Q: What does DFT (PBE) give for a (010) slab of Pb4SnS3Te2 in #107 (film thickness 6.2 Å)?
A: The specific surface energy is 0.06 J/m^2.

Task: estimate the DFT (PBEsol) result for a neutral Ti vacancy (VTi) in BeTiB in #187 (relative to the pure elements, supercell of 24 atoms) (remark: doubtful: it includes the strain energy of another functional's geometry).
Answer: defect formation energy 6.13 eV

Task: estimate the MACE-MPA-0 (machine-learned potential) result for an Al dopant on a Si site (AlSi) in ordered Ge1.5Si1.5N4 in #174 (1 in every 6 substituted).
Answer: energy of substitution 0.53 eV

Task: estimate the HSE06@PBE result for a (110) slab of tetragonal AgInS2 (film thickness 6.3 Å).
Answer: valence band maximum below the vacuum level 6.65 eV

Q: What does HSE06 hybrid DFT give for a (11-20) slab of β-CuCl (film thickness 7.7 Å)?
A: The electron affinity χ is 3.18 eV.

Q: What does r2SCAN meta-GGA give for a Br dopant on a S site (BrS) (next to 4 Hf and 1 Zr) in ordered Hf0.5Zr0.5GeS in #99 (1 in every 8 substituted)?
A: The energy of substitution is 1.78 eV.

Q: What does DFT (PBEsol) give for the (11-20) surface of CdMgSTe in P3m1 (6.5 Å film)?
A: The valence band maximum below the vacuum level is 5.80 eV.

Q: What does HSE06@PBE give for a (11-20) slab of ordered Ge0.25Si0.75 in #160 (hydrogen-terminated film, 7.8 Å thick)?
A: The calculated direct band gap is 1.823 eV.